DFT results

Within r2SCAN+SOC, Ta2Pb in I4/mmm is found to have a formation energy from the elements of 0.28 eV atom⁻¹. Ge6SSe3Te2 in P3m1 was studied in DFT-LDA (remark: doubtful: it includes the strain energy of another functional's geometry), where its formation energy from the elements equals -0.17 eV atom⁻¹. HfCr2N in Cmmm was studied in r2SCAN+rVV10 (remark: doubtful: it includes the strain energy of another functional's geometry), where its formation energy from the elements equals -0.42 eV atom⁻¹. Within MACE-MPA-0 (machine-learned potential), NiAs-type IrSn is found to have a formation energy from the elements of -0.22 eV atom⁻¹. SrMg2As2O8 in R-3 was studied in HSE06 hybrid DFT, where its formation energy from the elements equals -2.21 eV atom⁻¹. Within r2SCAN meta-GGA, TaMoW6 in Cmmm is found to have a formation energy from the elements of -0.05 eV atom⁻¹. Pb2AuO2I in R-3m was studied in MACE-MPA-0 (machine-learned potential), where its formation energy from the elements equals -0.82 eV atom⁻¹. Within DFT-LDA, CsNaPdSi2 in P-6m2 is found to have a formation energy from the elements of 0.11 eV atom⁻¹. Within vdW-DF, InGa6P4As3 in R3m (remark: doubtful: it includes the strain energy of another functional's geometry) is found to have a formation energy from the elements of -0.32 eV atom⁻¹. W3C2 in Cmcm was studied in DFT-LDA (remark: doubtful: it includes the strain energy of another functional's geometry), where its formation energy from the elements equals 0.02 eV atom⁻¹. Within rVV10, C16H4F6P2Se2 in P-1 (remark: doubtful: the cell isn't fully relaxed) is found to have a formation energy from the elements of -0.31 eV atom⁻¹. La2PdZnP2O2 in P-4m2 was studied in r2SCAN meta-GGA, where its formation energy from the elements equals -2.07 eV atom⁻¹. ZrAgSi2 in P4/nmm was studied in PET-OMat-S (machine-learned potential), where its formation energy from the elements equals -0.36 eV atom⁻¹. Within rMS-RPBEl, CrAu8 in I4/mmm (remark: doubtful: it includes the strain energy of another functional's geometry) is found to have a formation energy from the elements of -0.04 eV atom⁻¹. Cd5ZnSe5Te in Pmm2 was studied in DFT (PBEsol), where its formation energy from the elements equals -0.53 eV atom⁻¹. Within MACE-MPA-0 (machine-learned potential), Au6InAl in P4/mmm is found to have a formation energy from the elements of -0.15 eV atom⁻¹. Ti4Pd2Si3Ge in Amm2 was studied in r2SCAN meta-GGA, where its formation energy from the elements equals -0.77 eV atom⁻¹. Within DFT-LDA, Sr6TaSe8 in Fm-3m is found to have a formation energy from the elements of -1.84 eV atom⁻¹. Co2PtCu4Al3 in P3m1 was studied in MACE-MPA-0 (machine-learned potential), where its formation energy from the elements equals -0.07 eV atom⁻¹. Sc2In2GaN5 in R-3m was studied in HSE06 hybrid DFT, where its formation energy from the elements equals -0.70 eV atom⁻¹. Within OFR2, Sc4Fe2O in I4/mmm (remark: doubtful: it includes the strain energy of another functional's geometry) is found to have a formation energy from the elements of -0.69 eV atom⁻¹. Within DFT (PBEsol), MgCd3Se2Te2 in P3m1 is found to have a formation energy from the elements of -0.56 eV atom⁻¹. Within vdW-DF2, AuSn in Immm (remark: doubtful: it includes the strain energy of another functional's geometry) is found to have a formation energy from the elements of 0.01 eV atom⁻¹. When AuSn (nickel arsenide structure, P63/mmc) is measured, the formation enthalpy is -31 kJ/mol. ZrTeSe2 in Pm was studied in MACE-MPA-0 (machine-learned potential) (remark: doubtful: it includes the strain energy of another functional's geometry), where its formation energy from the elements equals -0.92 eV atom⁻¹.